Computed values

Formula; Symmetry; Case; Method; Remark; Result
MoCl5 adsorbed on β-Si3N4(0001) with 6.0 OH and 6.0 NH per nm²; -; coverage 0.67 per nm², intact; HSE06-D3//r2SCAN+rVV10; "not checked against measurements; the surface is metastable, as it has a lower form; a bond of the surface opens"; adsorption energy (negative if bound) -1.60 eV
clean Co(0001) surface; -; "surface Co atom (bonded to H and 9 Co, and to S of the adsorbate; 0.2 Å above the adsorbate-free surface's top heavy atom; one of 2 alike) beside reacted H2S (split into S (on Co) and 2 × H (on Co)), coverage 1.19 per nm²"; RPBE ΔSCF on r2SCAN+rVV10 geometries; "its calibration, in a metal, may not carry over; other products may be lower; about the mean of a spin-split line"; Co 2p3/2 core-level binding energy relative to E_F (calibrated against one experimental peak) 778.20 eV
Y-doped rocksalt Al0.67Sc0.33N with 4.17% of the cation sites substituted; -; stress-free, one quasi-random Al30Sc16Y2N48 cell; r2SCAN+rVV10; this method missed its lab check; total energy relative to the wurtzite structure 132.2 meV per formula unit
gaseous MeN=CH2; -; name: N-methylmethanimine; binary-encounter-Bethe (BEB) theory on Hartree-Fock orbitals with an ωB97M-V threshold; not checked against measurements; "total ionisation cross section σ_ion for 70 eV electrons 7.20 Å²; total ionisation cross section σ_ion for 100 eV electrons 7.09 Å²; total ionisation cross section σ_ion for 200 eV electrons 5.69 Å²; total ionisation cross section σ_ion for 500 eV electrons 3.36 Å²; total ionisation cross section σ_ion for 1000 eV electrons 2.05 Å²"
3C-SiC; F-43m, cubic; O(C)–P(Si) pair, in its lowest form at each charge; DD-r2SCAN; "the pair may not be bound; not checked against measurements"; "min eig(P_ij), elastic dipole tensor, q = +2, E_F − E_VBM = 0 (positive for expansion) -8.1 eV; middle eigenvalue of the elastic dipole tensor, charge state +2, E_F at the valence band maximum (positive for lattice expansion) -8.1 eV; maximum principal elastic dipole, charge +2, E_F − E_VBM = 0 (positive for expansion) 13.8 eV"
Si(110) covered by a monolayer of hydrogen (one atom bound to each uppermost Si); -; reaction Si-H* + SiH3Cl → Si-Cl* + SiH4, 1.25 nm² cell; r2SCAN+rVV10; not checked against measurements; "reaction energy to the adsorbed products, relative to the separated reactants -0.16 eV; reaction energy from the separated reactants to the separated products -0.04 eV; gaseous product desorption energy 0.12 eV"
slab model of the orthorhombic Pbcn HfO2 (111) surface (free-standing, 5 cation layers); -; indexed on a 4.9 × 5.7 × 5.2 Å cell, in-plane lattice relaxed, with areas as cut, bare; r2SCAN on r2SCAN+rVV10 geometries; not checked against measurements; bulk energy of the parent phase with respect to monoclinic P21/c bulk 92.7 meV per cation
ScOsB2; Pnma, orthorhombic; r2SCAN structure, axes b < a < c; LAK; -; average carrier speed at the Fermi level 2.68 ×10⁵ m/s
adsorbed CH3CH(CH3)NCCHNC(CH)CH3 on Al/Co-terminated CoAl(110); -; -; rev-vdW-DF2; the program warned about an electronic state; "minimum adsorbate–surface C–Co distance 1.88 angstrom; minimum adsorbate–surface C–Al distance 2.26 angstrom; minimum adsorbate–surface N–Al distance 1.99 angstrom; minimum adsorbate–surface N–Co distance 2.05 angstrom; longest carbon-carbon bond length in the adsorbate 1.53 angstrom; longest carbon-nitrogen bond length in the adsorbate 1.49 angstrom"
the aqueous cleavage of the Si-N bond of Si(OH)3-NHSiF3 (a cluster model of silicon nitride) by F⁻; -; 3 further explicit waters, etchant at 1 mol/L, associative path; ωB97M-V/SMD//B3LYP-D4; "this method missed its lab check; the change with temperature is unreliable; ωB97M-V's Si-N barriers are far below those from measured etch rates"; "free energy of activation ΔG_act (80 °C, max. rise from reactants or any prior minimum) 80.3 kJ/mol; decadic logarithm of the Eyring–Polanyi rate per bond in s⁻¹ at 80 °C with etchant at 1 mol dm⁻³ 1.0"
dissociation of adsorbed MoO2Cl2 into adsorbed MoO2Cl and Cl on Mo(111); -; -; optB88-vdW//rev-vdW-DF2; this method puts whole depositions too far uphill; surface reaction energy ΔE, each adsorbate in its own cell -0.68 eV
TiSi2; Fddd, orthorhombic; freestanding nanowire (growth direction [010], diameter 0.81 nm), with a the shortest axis and c the longest, 30 atoms per repeat, as Ti10Si20, 300 K, current along the wire; r2SCAN; "not checked against measurements; partly reconstructed from the ideal cut; magnetic here, unlike the bulk, perhaps spuriously; functionals differ widely on its moments"; "ballistic conductance at E − E_F = -0.2 eV 1.68 G₀; ballistic conductance at E − E_F = -0.1 eV 1.63 G₀; ballistic conductance at E − E_F = +0.1 eV 1.66 G₀; ballistic conductance at E − E_F = +0.2 eV 2.19 G₀"
reaction star-C4* → CCC* + C* on Ni-terminated δ-Ni2Si(100) (axes b < a < c); -; star-C4: three bare carbon atoms around a fourth; harmonic transition-state theory on optB88-vdW//rev-vdW-DF2; the same calculation in rev-vdW-DF2 missed its lab check on barriers; log10 k_b (s⁻¹ per site, unit coverages) at 300 °C 5.0
isolated slab with 10 metal-atom layers built from bulk ferroelectric Pca21 ZrO2 in the (111) orientation; -; polar axis c, with 4 H2O taken up on each face and 1 × (H⁺ taken off on the positive face and H⁺ added on the negative face) per 46 Å² cell; r2SCAN+rVV10; not checked against measurements; "mean bond length in cation plane 1 from the P+ surface 2.170 angstrom; mean bond length in cation plane 2 from the P+ surface 2.151 angstrom; mean bond length in cation plane 3 from the P+ surface 2.149 angstrom; mean bond length in cation plane 4 from the P+ surface 2.148 angstrom; mean bond length in cation plane 5 from the P+ surface 2.148 angstrom; mean bond length in cation plane 6 from the P+ surface 2.148 angstrom"
CH2C(C)C(C)CH2O* on Ru(0001); -; -; rev-vdW-DF2; this method missed its lab check; energy of formation from CH4(g), H2O(g) and H2(g) 5.86 eV
TS2 for Si–N bond cleavage in Si(NH2)(OH)2–N(SiH3)2 (silicon nitride cluster model) by HF2⁻ in water; -; "3 further explicit waters, etchant at 1 mol/L, associative path; at this point: Si-F forms"; ωB97M-V/SMD//B3LYP-D4; -; "Si–N(leaving group) Wiberg bond index 0.64; IAO-derived charge of the silicon center 1.84 e; leaving N atom charge (IAO) -1.34 e; forming-bond Si–F Wiberg index 0.13"
InGaZnO4; P2/m, monoclinic; Ag(Ga), with its cations ordered, net spin 1 μB at charge +1 and 0 μB at charge 0; HISS; -; "ΔQ in the one-dimensional configuration coordinate diagram (+1/0) 4.85 amu^½ Å; largest atomic displacement between the +1 and 0 charge states 0.29 angstrom"
amorphous SiO2 with 4.1 OH per nm²; -; "bis(cyclopentadienyl)cobalt adsorbed on a full inhibitor layer of bis(dimethylamino)dimethylsilane (bound by SiMe2(NMe2)2 + H* → SiC4H12N* + C2H7N; 2.1 per nm²), less one molecule per cell,, 1.45 nm² cell, gas at 10 Pa"; transition-state theory on optB88-vdW//r2SCAN+rVV10; "not checked against measurements; one patch of a glass that a learned potential made; the reference layer relaxed to a lower form; the slab has a lower form; with estimated vibrations"; common logarithm of the fraction of sites occupied by the intact molecule at equilibrium at 250 °C, disregarding reactions -4.0
pyridine adsorbed on chlorinated rutile TiO2(110), with 2.6 terminal Cl and 2.6 bridging Cl per nm²; -; coverage 0.87 per nm², intact; r2SCAN+rVV10; -; "surface preparation energy (distortion to the adsorption geometry) 0.47 eV; deformation energy of the adsorbate 0.02 eV; interaction energy of the deformed adsorbate and surface -2.06 eV; nonlocal dispersion component of E_ads -0.47 eV"
vacancy-compensated antipolar Pbca-HfO2 (3.12 cation% La, 3.12 cation% Gd, 1.56% of O sites vacant); -; stress-free, one quasi-random Hf30LaGdO63 cell; LDA; not checked against measurements; "short lattice constant of the pseudocubic cell 4.968 angstrom; intermediate edge length of the pseudocubic cell 5.036 angstrom; maximum pseudocubic lattice parameter 5.199 angstrom"
C2H2* → CHC* + H* on Al-terminated θ-CuAl2(001) with 13.7 O/nm² preadsorbed; -; 1.46 nm² cell; r2SCAN+rVV10//rev-vdW-DF2; "not checked against measurements; the surface itself rearranges; the layer rearranges into a lower form than its reference; an adsorbed state may be short-lived; the layer has a lower arrangement that the search missed; may include a further rebuilding of the surface"; surface reaction energy ΔE, each adsorbate in its own cell 0.12 eV
fluorinated bixbyite In2O3(111), with 3.4 bridging F per nm²; -; etch step *InF + *O + HF(g) + H2O(g) → *InF-F + *O-H + H2O(g) (HF splitting its H-F bond over InF and O, with H2O as the proton's relay), at a site with one In that starts bonded to O at 2.15, O at 2.16, O at 2.20, O at 2.25, O at 2.27 and F at 2.28 Å, 1.78 nm² cell; rev-vdW-DF2//r2SCAN+rVV10; "not checked against measurements; other bonds change too; the path is probably at a poor site; the product isn't quite the equation's"; "reaction energy from separated reactants to separated products -0.91 eV; reaction energy from separated reactants to adsorbed products -1.40 eV; E_des of the gaseous product 0.49 eV"
C2H2* on Ni(111); -; -; rev-vdW-DF2; this method missed its lab check on binding energies; "harmonic free energy of adsorption at 10 Pa and 200 °C -1.60 eV; harmonic free energy of adsorption at 10 Pa and 300 °C -1.34 eV; harmonic free energy of adsorption at 10 Pa and 400 °C -1.09 eV"
the reaction 2 Ta(CH3)3Cl2(g) + 26/7 [AlH(CH3)2]2(g) → Ta2Al(s) + 17/7 Al(CH3)3(g) + 43/14 Al(CH3)2Cl(g) + 13/14 AlH(CH3)Cl(g) + 13/2 CH4(g); -; -; rev-vdW-DF2; this method missed its lab check, putting depositions too far uphill; "electronic energy of reaction -4.73 eV; reaction free energy at 200 °C with each gas at 1 bar -9.04 eV; reaction free energy at 300 °C with each gas at 1 bar -9.97 eV; reaction free energy at 400 °C with each gas at 1 bar -10.88 eV"